Calculated properties

DFT-r2SCAN predicts that Pt<sub>4</sub>Au<sub>5</sub>P [Amm2] has a mass per unit volume of 18.17 g/cm^3, a decomposition energy ΔE<sub>d</sub> (compound minus competing phases) of 41 meV/atom, a cohesive energy (E<sub>coh</sub>) of 4.44 eV/atom and a DOS at E<sub>F</sub> of 0.37 per eV per atom.
DFT-r2SCAN predicts that Cr<sub>3</sub>MnB<sub>8</sub> [R-3m] (no spin) has a mass per unit volume of 5.36 g/cm^3, a cohesive energy (E<sub>coh</sub>) of 5.57 eV/atom and a DOS at E<sub>F</sub> of 0.331 per eV per atom.
DFT-r2SCAN predicts that BaWCu<sub>2</sub> [Pmmn] has a mass per unit volume of 7.98 g/cm^3, a decomposition energy ΔE<sub>d</sub> (compound minus competing phases) of 91 meV/atom, a cohesive energy (E<sub>coh</sub>) of 4.38 eV/atom and a DOS at E<sub>F</sub> of 0.47 per eV per atom.
DFT-r2SCAN predicts that MoCu<sub>6</sub> [P2<sub>1</sub>/m] (no spin) has a mass per unit volume of 9.30 g/cm^3, a cohesive energy (E<sub>coh</sub>) of 4.10 eV/atom and a DOS at E<sub>F</sub> of 0.35 per eV per atom.
Measurements on FeS (NiAs type, P63/mmc) find a cohesive energy of 4.14 eV per atom. Measurements on FeS (phase not stated) find a density of 4.7 g/cm³ (298 K). DFT-r2SCAN gives FeS [Fmmm] a mass per unit volume of 3.86 g/cm^3, a decomposition energy ΔE<sub>d</sub> (compound minus competing phases) of -41 meV/atom and a cohesive energy (E<sub>coh</sub>) of 4.36 eV/atom.
DFT-r2SCAN predicts that Ni<sub>3</sub>Pd<sub>4</sub>Zn [P4/mmm] has a mass per unit volume of 10.51 g/cm^3, a decomposition energy ΔE<sub>d</sub> (compound minus competing phases) of 79 meV/atom, a cohesive energy (E<sub>coh</sub>) of 4.09 eV/atom and a DOS at E<sub>F</sub> of 1.04 per eV per atom.
DFT-r2SCAN predicts that calcium zirconium selenide (CaZrSe<sub>3</sub>) [Pnma] has a mass per unit volume of 4.88 g/cm^3, a decomposition energy ΔE<sub>d</sub> (compound minus competing phases) of 73 meV/atom and a cohesive energy (E<sub>coh</sub>) of 4.87 eV/atom.
DFT-r2SCAN predicts that Mn2Co2Al3 [I4/mmm] has a mass per unit volume of 5.96 g/cm^3, a cohesive energy (E<sub>coh</sub>) of 4.18 eV/atom and a DOS at E<sub>F</sub> of 0.389 per eV per atom.
DFT-r2SCAN predicts that SrAlO2F [P21/m] has a mass per unit volume of 4.32 g/cm^3, a decomposition energy ΔE<sub>d</sub> (compound minus competing phases) of 92 meV/atom and a cohesive energy (E<sub>coh</sub>) of 5.91 eV/atom.
In the lab, AgBr (Fm-3m) shows a density of 6.4772 g/cm³ (bromargyrite, X-ray density) and a cohesive energy of 119 kcal/mol (six-coordinate structure). r2SCAN+rVV10 predicts that rock-salt silver monobromide [Fm-3m] has a mass per unit volume of 6.62 g/cm^3, a decomposition energy ΔE<sub>d</sub> (compound minus competing phases) of -53 meV/atom and a cohesive energy (E<sub>coh</sub>) of 2.76 eV/atom.
r2SCAN+rVV10 predicts that La<sub>2</sub>GeTe<sub>4</sub> [P-4m2] (no spin) has a mass per unit volume of 6.37 g/cm^3, a cohesive energy (E<sub>coh</sub>) of 4.54 eV/atom and a DOS at E<sub>F</sub> of 0.264 per eV per atom.
r2SCAN+rVV10 predicts that CaAlO(AsO4) [C2/c] has a mass per unit volume of 4.12 g/cm^3, a decomposition energy ΔE<sub>d</sub> (compound minus competing phases) of 23 meV/atom and a cohesive energy (E<sub>coh</sub>) of 5.54 eV/atom.